Computed values

Task: estimate the PBEsol ΔSCF on r2SCAN+rVV10 geometries result for a Ti atom (in Cl3Ti; bonded to 3 Cl, and to 3 O of the surface) of the adsorbed product of the step O-H* + TiCl4 → O-TiCl3* + HCl on O-terminated TiN(111) (1 ML of O on the sites of the next N layer, with H on one third of the O atoms) (surface coverage 1.08 nm⁻²) (remark: its lab check passed, but had no case like this; an idealized termination; its calibration, in a metal, may not carry over; the product may have lower forms; less sure for a transition metal in a compound).
Answer: Ti 2p3/2 core-level binding energy relative to EF (calibrated against one experimental peak) 455.99 eV

Q: What does r2SCAN ΔSCF on r2SCAN+rVV10 geometries give for a surface Ti atom (bonded to 6 O; 1.5 Å below the adsorbate-free surface's top heavy atom) beside reacted NF3 (split into NO (with O from the slab, with no bond to the surface) and 3 × F (on Ti)) on TiO₂(001) (anatase, hydroxylated, terminal OH at 4.7 nm⁻²) (surface coverage 0.78 nm⁻²) (remark: its lab check passed, but had no case like this; the real surface's full reconstruction is left out; its calibration, in a metal, may not carry over; other products may be lower; less sure for a transition metal in a compound)?
A: The EB(Ti 2p3/2) (adsorbate-free surface E_vac = 0, calibrated to one experimental line) is 463.45 eV.

Task: estimate the r2SCAN ΔSCF result for a Ti atom (bonded to 5 N at 1.98 to 2.17 Å and 1 F at 2.03 Å; bonded to the added F; in the electrode's outer plane) at interstitial F (1.7 Å into the amorphous HfO2 from the electrode's outer plane) in a stack of amorphous HfO2 between TiN(001) electrodes (remark: atoms' shifts narrowly missed their lab check; one small model of the interface; the stack has a lower, rebuilt form; includes a wider rearrangement of the stack; atoms move off their sites).
Answer: Ti 2p3/2 BE (vs. EF, calibrated to one measured line) 455.10 eV and ΔEB(Ti 2p) relative to the electrode-interior average without the defect -0.08 eV